Calculated properties

We ran HSE12s on triclinic CsGaGeBrCl5 (#1) and found that its calculated minimum direct energy gap is 4.127 eV.
We ran r2SCAN on orthorhombic Sc2SSe2 (#71) (under 1 GPa) and found that its calculated band gap is 0.7 eV.
We ran HSE06 on tetragonal Cd2YSnN (#123) (remark: doubtful: it includes the strain energy of another functional's geometry) and found that its enthalpy of formation is -0.3 eV per atom.
We ran LDA on tetragonal TiIr4Al5 (#123) and found that its density of electronic states g(E) within roughly 0.2 eV on either side of the Fermi level is 0.294 states/eV per atom.
We ran PBEsol on orthorhombic LiAgO (#65) and found that its enthalpy of formation is -0.9 eV per atom.
When tetragonal Fr2NbOF5 (#107) is calculated with PET-MAD-S 1.6 (machine-learned potential), the lowest zone-centre optic mode frequency (negative when imaginary) is 29.09 cm^-1.
When Sc2Ni4BCSi2 (Amm2) is calculated with PET-OMat-S (machine-learned potential), the enthalpy of formation is -0.5 eV per atom.
We ran r2SCAN+rVV10 on Ni2InAuSn2 (P-4m2) and found that its enthalpy of formation is -0.1 eV per atom.
We ran r2SCAN0 on monoclinic ScYO4 (#8) and found that its calculated minimum direct energy gap is 6.761 eV.
We ran vdW-DF3-opt2 on BaSrLa2Au8 (Immm) and found that its density of electronic states g(E) within roughly 0.4 eV on either side of the Fermi level is 0.563 states/eV per atom.
When tetragonal MgPt6Sn (#123) (at the lattice parameters of MgPt6Al) is calculated with OFR2, the density of electronic states g(E) within roughly 0.2 eV on either side of the Fermi level is 0.635 states/eV per atom.
When orthorhombic ordered Si0.5Ge0.5 (#51) is calculated with GFN1-xTB (tight binding), the volume per atom is 23 Å³ per atom.
We ran HSE06 on tetragonal YCu2GeAs (#107) (at the lattice parameters of YRu2GeAs) and found that its calculated band gap is 0.0 eV.
When monoclinic Au2ZnSiS2Te2 (#5) is calculated with PBEsol (remark: doubtful), the hole eff. mass (directional harmonic avg.) is 0.671 mₑ.
We ran HSE06 on rhombohedral ordered Cd0.5Hg0.5S (#160) and found that its volume per atom is 26 Å³ per atom.
We ran MACE-MPA-0 (machine-learned potential) on tetragonal FeCo4Zn3 (#123) and found that its enthalpy of formation is 0.0 eV per atom.